When Hf at the Al position complexed with a vacant Al site in corundum (Al2O3) (charge +1, spin 3/2, about C1 symmetry, nucleus: Al with 6 O at 1.83 to 1.96 Å, 3.71 Å from the atom with the most spin) is calculated with hybrid DFT (HSE06) (remark: the ground state is unsure; the isotropic part lacks core polarization), the isotropic ²⁷Al hyperfine coupling a is -12.3 MHz and the axial ²⁷Al hyperfine coupling b (A∥ = a + 2b) is -0.42 MHz. We ran r²SCAN on HSE06 geometries on Re at the Al position in wurtzite AlN (space group No. 186) (charge +3, spin 1/2, about Cs symmetry, nucleus: Al with 4 N at 1.85 to 1.99 Å, 3.13 Å from the atom with the most spin) (remark: the isotropic part lacks core polarization) and found that its isotropic ²⁷Al hyperfine coupling a is 30.5 MHz and its axial ²⁷Al hyperfine coupling b (A∥ = a + 2b) is 2.98 MHz.